Computed values

According to rev-vdW-DF2, dissociation of adsorbed Al(CH₃)Br into Al(CH₃)* and Br* on Al-terminated ZrAl₃(110) (D0₂₃ structure) (remark: this method puts whole depositions too far uphill) has an energy of reaction with all species adsorbed separately of -0.09 eV. According to r2SCAN on HSE06 geometries, the Nb-Cl pair (Nb_Zr–Cl_O) in monoclinic zirconium oxide [P2₁/c] (charge -1, spin 1/2, on the O site with 3 Zr at a mean 2.09 Å, about C1 symmetry, nucleus: Zr with 7 O at 2.06 to 2.30 Å, 3.4 Å from the atom with the most spin) (remark: hardly checked against measurements for such a metal; the isotropic part lacks core polarization; in a test radical the isotropic part was over 25% off the all-electron value) has an anisotropic component (A∥ − A_iso)/2 of the ⁹¹Zr hyperfine tensor of 0.52 MHz. At the optB86b-vdW on r2SCAN geometries level, Os migration by the vacancy mechanism in RuAl [Pm-3m] (on Al's site, paired with a vacancy of Al) (remark: not checked against measurements; an upper bound; a lower path may be missing; activation energies built on it missed their lab check) shows an activation energy for migration in three dimensions of 4.27 eV and a highest transition-state energy among the impurity hops, referenced to the ground-state impurity–vacancy complex of 2.40 eV. According to rev-vdW-DF2//r2SCAN+rVV10, the reaction I* + H* → HI(g) (recombinative desorption) at two top atoms that face each other across a trough (Si-I and Ge-H) on Si(110) with H termination away from the reaction site (surface supercell of 1.25 nm²) (remark: r2SCAN+rVV10 missed its lab check on barriers; no saddle was found) has a forward activation energy of 2.79 eV. According to r²SCAN, an In atom (bonded to 5 O; 3.17 Å from the defect) at an O vacancy holding one H (charge -1; as H on metal; the missing O was bonded to 3 In and 1 Zn; nearest metals Zn at 1.7 Å, In at 1.9 Å, In at 2.0 Å, In at 2.4 Å and Ga at 3.7 Å) in amorphous In-Ga-Zn oxide (In:Ga:Zn = 2:1:1) (remark: such values missed their lab check, which had only other elements; a learned potential made the glass; it may ionize in a larger cell; metals trap two of the electrons, and in HSE06 such forms are almost never as stable as charge +1) has a nuclear quadrupole interaction constant C_Q(¹¹⁵In) of -201 MHz and an EFG tensor asymmetry of 0.38. At the HSE06 level, an O vacancy near the monoclinic-ZrO₂(001)/amorphous-SiO₂ interface (5.9 Å from interface 2 on the m-ZrO₂ side, 3-fold Zr-coordinated site) (remark: one site in one model; this method missed its lab check) shows a Fermi contact coupling of 91Zr at the atom carrying the most spin, charge state +1 of -78.9 MHz. At the rev-vdW-DF2 level, the band of the C-C stretch of CH bonded to two C and Ru (mixed with the bend of CH bonded to two C and Ru; the highest in wavenumber of 4 such; 4 modes per cell) at the reacting site after the step RuCp2 → C10H9Ru* + H* (RuCp2 dissociates at a C-H bond of a ring) on clean Ru(0001) surface (simulation cell of 1.0 nm²) (remark: such values missed their lab check in r2SCAN+rVV10; the product may have lower forms) shows a harmonic band position averaged over modes with intensities as weights of 1351 cm-1. According to HSE06, the N-decorated V_O near the interface between SiO₂ and the polar Al₀.₂₅Ga₀.₇₅N surfaces (1.0 Å on the a-SiO₂ side of interface 1, Al₀.₂₅Ga₀.₇₅N(0001) metal face) (remark: one site in one model; this method missed its lab check) has a Fermi contact coupling of 14N at the atom carrying the most spin, charge state 0 of 25.7 MHz.